* InAuMgCa (space group #12): PBEsol (remark: without LO-TO splitting) highest zone-center phonon frequency 253 cm⁻¹
* AlIn₆PSb₆ (space group #1), Pb-on-In substitution (site 3 of 3), 1/12 substitution: HSE06 (remark: doubtful: it includes the strain energy of another functional's geometry) substitution energy 1.28 eV
* AmCl₃ (0001) (space group #176), 8.2 Å thick film: HSE06 (remark: doubtful) electron affinity 5.37 eV
* PdCs₂SeTe (space group #44), neutral Pd antisite on the Te site, 35-atom supercell, referenced to the pure elements: optB88-vdW (remark: doubtful: it includes the strain energy of another functional's geometry) formation energy 2.14 eV
* PdPtSc₂ (110) (space group #225), 13.8 Å thick film: r²SCAN mean distance to the nearest neighbour 2.774 Å, distance between the film's outermost nuclei 11.68 Å, shortest distance between two atoms 2.660 Å
* TiSiO₄ (space group #113): PBEsol mean electron effective mass 1.99 electron masses
* eta-UO₃ (100), 13.0 Å thick film: HSE06 surface energy 0.56 J/m²
* Bi4As3 (space group R-3m): HSE06 density of states within about 0.4 eV of the Fermi level 0.460 states/eV per atom
* HfO₂ (101) (space group #137), 14.6 Å thick film: r2SCAN+D3(BJ)-ATM computed band gap 4.78 eV [measured: bulk HfO2 (amorphous): band gap = 5.7 eV (electron energy loss spectroscopy)]
* Ga₂AgPt₃ (space group #123): PBEsol (remark: without LO-TO splitting) highest zone-center phonon frequency 227 cm⁻¹
* Ru₂HfSi₂ (space group #139): PET-OMAD-S (machine-learned potential) (remark: without LO-TO splitting) highest zone-center phonon frequency 506 cm⁻¹
* CdZnCa₂AsP (space group #6): MACE-MPA-0 (machine-learned potential) shear modulus (Hill average) 21.54 GPa, Young's modulus (Hill average) 56.07 GPa, highest zone-centre vibration of the computed cell 228.5 cm⁻¹, energy of mixing from Ca2ZnCdP2 and Ca2ZnCdAs2 in the P2/m structure 4.110 meV/atom, Poisson's ratio (Hill average) 0.301, longitudinal speed of sound in a polycrystal 4.259 km/s
* U₂PN₂ (space group #164): r2SCAN-L net magnetic moment 0.60 μB per atom
* Ta2WMoC4 (space group P3m1): r2SCAN+SOC density of states within about 0.4 eV of the Fermi level 0.464 states/eV per atom
* GaMoO4F (space group P4/nmm), (100) surface, 16.9 Å film: r²SCAN electron affinity 4.93 eV
* SnHg₂SiAs₄ (100) (space group #82), 6.0 Å thick film: PBEsol electron affinity 4.02 eV